Calculated properties

Formula	Space group	System	Method	Remark	Work-function shift Δφ with respect to the clean surface [eV]
copper (Cu)	Fm-3m	solute Pt on the (111) surface, unreconstructed (557) slab with close-packed, square-faceted ledges and 12.4 Å terraces, Pt as a ledge adatom, 1 per 7.6 Å of ledge	PBEsol	converged only to about 0.04 eV	0.11